* baddeleyite-type hafnium(IV) oxide, B interstitial defect (B(i)): r²SCAN with HSE06 band edges (remark: a lower state may be missing) ZPL position for hole capture by a center of charge -1 4.62 eV, relaxation energy E_rel (hole capture, initial charge -1) 1.38 eV, mean energy of the phonons coupled to hole capture by a centre of charge -1 46 meV, lower-bound Huang-Rhys factor for capture of a hole by the defect with charge -1 30.0, classical activation energy for non-radiative capture of a hole by the defect with charge -1 1.91 eV, emission FWHM at 300 K for hole capture in charge state -1 0.70 eV
* amorphous InGaZnO4, In atom (bonded to 4 O and 1 H; to 5 O without the defect; 1.90 Å from the defect) at interstitial H (charge -1; as H on metal; nearest metals In at 1.8 Å, In at 1.9 Å, Ga at 3.1 Å, Ga at 3.2 Å and Zn at 3.4 Å): LAK on r²SCAN geometries (remark: such values missed their lab check, which had only other elements; a learned potential made the glass; usually not the lowest form at this charge; includes a lasting rearrangement of the glass) ¹¹⁵In quadrupole coupling C_Q (eQV_zz/h) 197 MHz
* gaseous InHF⁻, singlet, anion of: fluorohydridoindium: ωB97X-D3(BJ) zero-point energy 0.133 eV
* Cu(cod) adsorbed on Cu(111), cod: 1,5-cyclooctadiene: r²SCAN+rVV10//rev-vdW-DF2 (remark: the same calculation in rev-vdW-DF2 missed its lab check) formation energy, ΔE_form, using solid Cu, CH4 gas and H2 gas as references 8.24 eV
* SiCl(ads) on Ni(111), A = 0.85 nm²: optB88-vdW//rev-vdW-DF2 (remark: not checked against measurements) coverage-dependent average formation energy per adsorbate, θ = 1.2 nm⁻², relative to SiH4, HCl and H2 in the gas phase -2.19 eV, coverage-dependent average formation energy per adsorbate, θ = 3.5 nm⁻², relative to SiH4, HCl and H2 in the gas phase -2.20 eV, coverage-dependent average formation energy per adsorbate, θ = 4.7 nm⁻², relative to SiH4, HCl and H2 in the gas phase -2.22 eV, coverage-dependent average formation energy per adsorbate, θ = 5.9 nm⁻², relative to SiH4, HCl and H2 in the gas phase -2.22 eV, coverage-dependent average formation energy per adsorbate, θ = 7.1 nm⁻², relative to SiH4, HCl and H2 in the gas phase -2.20 eV, coverage-dependent average formation energy per adsorbate, θ = 8.3 nm⁻², relative to SiH4, HCl and H2 in the gas phase -2.17 eV
* dissociation step *SiH2OH → *SiH2 + *OH on the (321) facet of Mo: harmonic transition-state theory on optB88-vdW//rev-vdW-DF2 (remark: the same calculation in rev-vdW-DF2 missed its lab check on barriers) log10(k_1/s⁻¹), forward step, T = 200 °C 8.7, log10(k_1/s⁻¹), forward step, T = 300 °C 9.4, log10(k_1/s⁻¹), forward step, T = 400 °C 9.8, lg(k_rev/s⁻¹) at 300 °C, site-normalised, unit coverages 3.3
* OH-terminated amorphous SiO2 (4.1 OH nm⁻²), reaction O-H* + AlMe2(OiPr) → O-AlMe(OiPr)* + CH4 (AlMe2(OiPr) = isopropoxodimethylaluminium) at a full inhibitor layer of bis(dimethylamino)dimethylsilane (bound by SiMe2(NMe2)2 + H* → SiC4H12N* + C2H7N; 2.1 per nm²), less one molecule per cell,, supercell area of 1.45 nm²: r²SCAN+rVV10 (remark: one patch of a glass that a learned potential made; the reference layer relaxed to a lower form; the slab has a lower form) transition-state H–C distance (reacting atoms) 1.54 angstrom, transition-state Al–O distance (reacting atoms) 1.81 angstrom, TS O–H distance (reacting, shortest of 3) 1.07 angstrom, reacting oxygen–hydrogen distance at the transition state, longest of 3 1.35 angstrom, transition-state Al–C distance (reacting atoms) 2.04 angstrom
* elementary step H2O* → OH* + H* on O-covered Ru(10-15) with 13.3 preadsorbed O atoms per nm², A = 1.35 nm²: harmonic transition-state theory on rev-vdW-DF2 (remark: this method missed its lab check on clean surfaces' barriers; the layer rearranges into a higher form than its reference, and a lower one may exist; the barrier may be too high, as the path starts above the reactants' lowest state; the search may have missed a lower arrangement of the layer) log10(k_1/s⁻¹), forward step, T = 200 °C -5.4, log10(k_1/s⁻¹), forward step, T = 300 °C -2.1, log10(k_1/s⁻¹), forward step, T = 400 °C 0.1, lg(k_rev/s⁻¹) at 300 °C, site-normalised, unit coverages 6.7